RPBE ΔSCF on r2SCAN+rVV10 geometries predicts that a surface Cu atom (bonded to 9 Cu, and to C of the adsorbate; level with the adsorbate-free surface's top heavy atom) beside intact adsorbed dicobalt hexacarbonyl tert-butylacetylene on bare Cu(111) (coverage 0.67 per nm²) (remark: its lab check passed, but had no case like this; partly dissociated, with a bond stretched by over 18%) has a binding energy of the Cu 2p3/2 photoemission line (zero at the Fermi level, calibrated using one measured line) of 932.71 eV and a Cu 2p3/2 relative binding energy (substrate line set to zero) of -0.10 eV.